Calculated properties

amorphous In-Ga oxide (In:Ga = 1:5), O atom (bonded to 3 Ga at 1.86 to 2.20 Å), defect-free, quenched sample 8 by HSE06 on r²SCAN geometries (remark: such values missed their lab check; a learned potential made the glass) => C_Q (e²qQ/h) of ¹⁷O 3.39 MHz
a-In-Zn-O (cation ratio In:Zn = 2:1), O atom (bonded to 4 In; 3.55 Å from the defect) at interstitial H (charge -1; as H on metal; nearest metals In at 1.9 Å, In at 2.0 Å, Zn at 2.9 Å, In at 3.1 Å and In at 3.1 Å) by HSE06 on r²SCAN geometries (remark: such values missed their lab check; a learned potential made the glass; usually not the lowest form at this charge; the sign means little, as η is near 1) => C_Q (e²qQ/h) of ¹⁷O 0.72 MHz
In-Ga-Zn oxide (amorphous, 3:2:1 metal atomic ratio), O atom (bonded to 1 In, 2 Ga and 1 Zn; 2.88 Å from the defect) at an O vacancy with two H 2.1 and 4.1 Å away (charge +2; as one H on metal and a hydroxyl; the missing O was bonded to 1 In and 2 Ga; the metals nearest to the vacant site are Ga at 2.4 Å, In at 2.5 Å, Ga at 2.6 Å, In at 3.2 Å and In at 3.3 Å) by DFT-r2SCAN (remark: such values missed their lab check; a learned potential made the glass; the sign means little, as η is near 1) => C_Q (e²qQ/h) of ¹⁷O -2.25 MHz, electric field gradient asymmetry parameter 0.91
a-Ga-Zn-O (cation ratio Ga:Zn = 2:1), O atom (bonded to 2 Ga and 1 Zn; 3.55 Å from the defect) at interstitial H (charge -1; as H on metal; nearest metals Ga at 1.6 Å, Ga at 2.5 Å, Zn at 2.6 Å, Ga at 2.9 Å and Ga at 3.1 Å) by LAK on r²SCAN geometries (remark: such values missed their lab check; a learned potential made the glass; usually not the lowest form at this charge; the sign means little, as η is near 1) => C_Q (e²qQ/h) of ¹⁷O 4.21 MHz